DFT results

Task: estimate the r2SCAN result for K2Ga2Sb2O7 (P-3m1).
Answer: absolute value of eQV_zz/h at the gallium nucleus 4.12 MHz, highest nuclear quadrupole resonance frequency of gallium 2.06 MHz, electric field gradient (EFG) V_zz at antimony nuclei -34.1 ×10²¹ V/m², Sb quadrupolar asymmetry parameter η_Q 0.00, absolute value of eQV_zz/h at the antimony nucleus 448 MHz and highest nuclear quadrupole resonance frequency of antimony 134 MHz

Q: What does r2SCAN give for ZrTiMoRh (P4mm)?
A: The absolute value of eQV_zz/h at the titanium nucleus is 1.19 MHz, the highest nuclear quadrupole resonance frequency of titanium is 0.256 MHz, the electric field gradient (EFG) V_zz at molybdenum nuclei is 8.89 ×10²¹ V/m², the Mo quadrupolar asymmetry parameter η_Q is 0.00, the absolute value of eQV_zz/h at the molybdenum nucleus is 4.73 MHz and the highest nuclear quadrupole resonance frequency of molybdenum is 1.42 MHz.

Q: What does r2SCAN give for ScZnSb2 (Cm)?
A: The absolute value of eQV_zz/h at the zinc nucleus is 10.3 MHz and the highest nuclear quadrupole resonance frequency of zinc is 3.09 MHz.

Task: estimate the r2SCAN result for ZnTaNbO6 (P21212).
Answer: absolute value of eQV_zz/h at the niobium nucleus 57.1 MHz and highest nuclear quadrupole resonance frequency of niobium 9.45 MHz

Task: estimate the r²SCAN+U result for NiSbO4 (I41md).
Answer: absolute value of eQV_zz/h at the antimony nucleus 100 MHz and highest nuclear quadrupole resonance frequency of antimony 28.3 MHz

Q: What does r2SCAN give for Ni8Ge2As (Immm)?
A: The absolute value of eQV_zz/h at the arsenic nucleus is 28.1 MHz and the highest nuclear quadrupole resonance frequency of arsenic is 14.1 MHz.

Task: estimate the r2SCAN result for Na2PSeS2 (C2/m).
Answer: absolute value of eQV_zz/h at the sulfur nucleus 32.7 MHz and highest nuclear quadrupole resonance frequency of sulfur 16.4 MHz

Q: What does r2SCAN give for MgNi2P2 (I4/mmm)?
A: The absolute value of eQV_zz/h at the nickel nucleus is 2.96 MHz, the highest nuclear quadrupole resonance frequency of nickel is 1.48 MHz, the electric field gradient (EFG) V_zz at phosphorus nuclei is 3.36 ×10²¹ V/m² and the P quadrupolar asymmetry parameter η_Q is 0.00.

Q: What does r2SCAN give for LaPdPtIn (R3m)?
A: The absolute value of eQV_zz/h at the palladium nucleus is 147 MHz, the highest nuclear quadrupole resonance frequency of palladium is 44.2 MHz, the electric field gradient (EFG) V_zz at indium nuclei is 19.3 ×10²¹ V/m², the In quadrupolar asymmetry parameter η_Q is 0.00, the absolute value of eQV_zz/h at the indium nucleus is 361 MHz and the highest nuclear quadrupole resonance frequency of indium is 60.2 MHz.

Q: What does r2SCAN give for ZrMnGe (P4/nmm)?
A: The absolute value of eQV_zz/h at the manganese nucleus is 3.66 MHz, the highest nuclear quadrupole resonance frequency of manganese is 1.10 MHz, the electric field gradient (EFG) V_zz at germanium nuclei is 1.61 ×10²¹ V/m², the Ge quadrupolar asymmetry parameter η_Q is 0.00, the absolute value of eQV_zz/h at the germanium nucleus is 7.63 MHz and the highest nuclear quadrupole resonance frequency of germanium is 1.27 MHz.

Task: estimate the r2SCAN result for TiV2Mo (P4/mmm).
Answer: absolute value of eQV_zz/h at the vanadium nucleus 0.256 MHz, highest nuclear quadrupole resonance frequency of vanadium 0.051 MHz, electric field gradient (EFG) V_zz at molybdenum nuclei 1.07 ×10²¹ V/m², Mo quadrupolar asymmetry parameter η_Q 0.55, absolute value of eQV_zz/h at the molybdenum nucleus 0.571 MHz and highest nuclear quadrupole resonance frequency of molybdenum 0.163 MHz

Task: estimate the r2SCAN result for Ca2MgAg5 (I4/mmm).
Answer: absolute value of eQV_zz/h at the magnesium nucleus 0.898 MHz and highest nuclear quadrupole resonance frequency of magnesium 0.269 MHz